Computed values

| Crystal | Case | Theory | Remark | Result |
|---|---|---|---|---|
| polar orthorhombic (Pca21) ZrO2 with Se on 3.12% of the anion sites | stress-free, Zr32O62Se2 cell, single domain, axis 1 the long one and 3 along the polarization as counted from fluorite | r²SCAN+rVV10 | not checked against measurements | piezoelectric constant d33 -3.7 pm/V; piezoelectric constant d31 -0.1 pm/V; piezoelectric constant d32 -6.3 pm/V; piezoelectric constant d15 -2.9 pm/V; piezoelectric constant d24 11.0 pm/V; piezoelectric constant d33,f of a clamped film (along c) -6.00 pm/V |
| Sc/P co-substituted Pca2₁ HfO₂ (Sc on 6.25% of cation sites, P on 6.25% of cation sites) | unstressed, one Hf₂₈Sc₂P₂O₆₄ special quasi-random structure, single-domain, long axis labelled 1, positive 3 along the polarization relative to the fluorite parent phase | PBEsol | not checked against measurements; uncertain, as one strain is very soft | piezoelectric constant d33 -1.9 pm/V; piezoelectric constant d31 -3.6 pm/V; piezoelectric constant d32 -3.5 pm/V; piezoelectric constant d15 -6.6 pm/V; piezoelectric constant d24 12.4 pm/V |
| ZnO (wurtzite), Sc content 8.33% of cation sites, compensating cation vacancies 4.17% of cation sites | stress-free, Zn₄₂Sc₄O₄₈ SQS supercell, one configuration, monodomain | r²SCAN+rVV10 | this method missed its lab check; functionals disagree widely | piezoelectric constant d33 24.4 pm/V; piezoelectric constant d33,f of a clamped film (along c) 11.76 pm/V |